compound; symmetry; case; theory; remark; result
Ru2Si; Pnma, no. 62; C interstitial defect (C_i); PBEsol + defect scattering theory; not checked against measurements; Tr(Δρ0)/(3c) (c → 0) 22.0 μΩ cm per at.%
a-In–Ga–Zn–O with cation ratio In:Ga:Zn = 2:3:1; -; "O atom (bonded to 2 Ga and 1 Zn; 2.68 Å from the defect) at an O vacancy (charge +2; the missing O was bonded to 1 In and 2 Ga; nearest metals Ga at 2.2 Å, In at 2.3 Å, Ga at 2.4 Å, Ga at 3.4 Å and Zn at 3.5 Å)"; HSE06 on r²SCAN geometries; "such values missed their lab check; a learned potential made the glass"; ¹⁷O QCC (C_Q) 5.04 MHz